Calculated properties

HSE06 predicts that Ta5W2 (space group C2/m) has a density of states within about 0.2 eV of the Fermi level of 0.702 states/eV per atom, a shear modulus (Hill average) of 89.86 GPa, a Young's modulus (Hill average) of 238.7 GPa, a Poisson's ratio (Hill average) of 0.328, a longitudinal speed of sound in a polycrystal of 4.496 km/s and a transverse speed of sound in a polycrystal of 2.274 km/s.

mBEEF predicts that cubic TiBi intermetallic (space group P2₁3, no. 198) (on the lattice of ZrBi) has a density of states within about 0.2 eV of the Fermi level of 0.706 states/eV per atom.

vdW-DF-cx predicts that orthorhombic Ag₃SCl₂ (space group Immm, no. 71) has a density of states within about 0.2 eV of the Fermi level of 0.434 states/eV per atom.

rev-vdW-DF2 gives rhombohedral Rh₂CoPtAl₄ intermetallic (space group R3̄m, no. 166) a density of states within about 0.2 eV of the Fermi level of 0.492 states/eV per atom, a spin polarisation near the Fermi level of 19.78 % and a largest spin moment on one atom of 0.656 μB.

LDA gives Mg2Cu (space group Fm-3m) a density of states within about 0.2 eV of the Fermi level of 0.457 states/eV per atom, a mean Fermi velocity of 9.615 10⁵ m/s, a shear modulus (Hill average) of 9.79 GPa, a Young's modulus (Hill average) of 27.49 GPa, an elastic constant C11 of 83.14 GPa and an elastic constant C12 of 29.66 GPa.

AM05 predicts that In3Sb2As (space group I4/mmm) (-0.8% uniaxial strain along [110]) has a density of states within about 0.2 eV of the Fermi level of 0.572 states/eV per atom.

r²SCAN gives orthorhombic V₄Pd intermetallic (space group Fmmm, no. 69) (at 12 GPa) a density of states within about 0.2 eV of the Fermi level of 1.108 states/eV per atom.

PBEsol gives orthorhombic ruthenium antimonide RuSb (space group Pnma, no. 62) (+2.4% biaxial strain in the (010) plane, other dimensions held) a density of states within about 0.2 eV of the Fermi level of 1.002 states/eV per atom, an energy relative to the unstrained cell of 21.77 meV/atom and a mean in-plane stress, positive in tension of 7.780 GPa.

PBEsol predicts that monoclinic barium palladium arsenide BaPd₂As₂ (space group C2/m, no. 12) (at 3 GPa) (remark: doubtful) has a density of states within about 0.2 eV of the Fermi level of 0.479 states/eV per atom.

HSE06 predicts that Ti3TaTl2C2 (space group P3m1) has a density of states within about 0.2 eV of the Fermi level of 0.260 states/eV per atom.

LDA predicts that cubic RuAu₇ intermetallic (space group Fm3̄m, no. 225) (on the lattice of RuIr7) has a density of states within about 0.2 eV of the Fermi level of 0.657 states/eV per atom and a largest spin moment on one atom of 0.000 μB.

BEEF-vdW predicts that orthorhombic AgPAsN (space group I2₁2₁2₁, no. 24) has a density of states within about 0.2 eV of the Fermi level of 0.053 states/eV per atom.